DFT results

non-crystalline In–Ga–Zn oxide with [In]:[Ga]:[Zn] = 1:1:4, In atom (with a share of the trapped electrons; neighbours O at 2.04, 2.10 and 2.30 Å; nearest metal Zn at 2.73 Å; 1.82 Å from the defect) at an O vacancy holding one H (charge -1; as H on metal; the missing O was bonded to 1 In and 2 Zn; nearest metals Zn at 1.6 Å, Zn at 1.8 Å, In at 1.8 Å, In at 2.8 Å and Zn at 2.8 Å) by r²SCAN (remark: such values missed their lab check, which had only other elements; a learned potential made the glass; metals trap two of the electrons, and in HSE06 such forms are almost never as stable as charge +1) => quadrupole coupling C_Q of ¹¹⁵In 313 MHz, field-gradient asymmetry η 0.79
α-cristobalite SiO₂(101) surface with 2.4 trimethylsiloxy and 2.4 OH groups per nm², band of the rock of CH3 bonded to Si (the highest in wavenumber of 3 such; 3 modes per cell) at the reacting site after the step O-H* + SiMe3(NMe2) → O-SiMe3* + HNMe2, lateral cell size 1.6 nm² by r²SCAN+rVV10 (remark: such values missed their lab check in r2SCAN+rVV10; one of several forms of this termination; the product may have lower forms) => harmonic wavenumber (intensity-weighted mean) 859 cm-1, harmonic wavenumber with D in place of H 750 cm-1